Computed values

According to r2SCAN on r2SCAN+rVV10 geometries, adsorbed atomic O on aminated monoclinic HfO2(001) (bridging NH2: 3.8 nm⁻², bridging OH: 3.8 nm⁻²) (at a coverage of 0.95/nm²) (remark: the surface is metastable, as it has a lower form; at best metastable, as a reacted form is lower; a bond of the surface opens) has an adsorbate-induced VL shift vs. the surface before adsorption of 0.20 eV.
At the r2SCAN on r2SCAN+rVV10 geometries level, the adsorbed product of the step N-AlMe(OiPr)* + N2H4 → N-Al(OiPr)(NHNH2)* + CH4 (earlier: AlMe2(OiPr) monomer binds at N-H and loses Me as CH4) on AlN(10-10) surface with every topmost Al capped by one NH2 and every topmost N by one H (at a coverage of 1.08/nm²) (remark: the product may have lower forms) shows an adsorbate-induced VL shift vs. the surface before adsorption of -0.34 eV.